Simulation summary

Ba2Li3N4Nb (space group C2/c, #15) by hybrid DFT (HSE06) → volume 15.3 Å³/atom
(101)-oriented AuLaO surface (space group P4/nmm, #129), 14.1-Å-thick slab by MS-PBEl (remark: doubtful: it includes the strain energy of another functional's geometry) → surface energy 0.52 J/m2
Co5Ni3 (space group Cmmm, #65), Mn_Co defect (site 1 of 3), 1/20 substitution by DFT (r2SCAN) → substitution energy -0.10 eV
Br2Cl4Cs2Sn (space group I4/mmm, #139), Te_Br defect, 1/8 substitution by DFT-PBEsol → calculated widest gap near the Fermi level 0.738 eV, calculated gap between filled and empty levels 0.000 eV
(100)-oriented As2BaMgSr surface (space group Cmc21, #36), 9.0-Å-thick slab by DFT (r2SCAN) → electron affinity 2.59 eV
(11-20)-oriented Al3Cu3Pt4 surface (space group P3m1, #156), 6.2-Å-thick slab by hybrid DFT (HSE06) → calculated band gap 0.00 eV
AlAuCaSr (space group Amm2, #38), neutral Ca_i defect, 24-site supercell by DFT (r2SCAN) → density of states within about 0.4 eV of the Fermi level 0.558 states/eV per atom
TbNiSb2 (space group P4/nmm), (100) surface, 8.6 Å film by DFT-PBEsol → work function 3.92 eV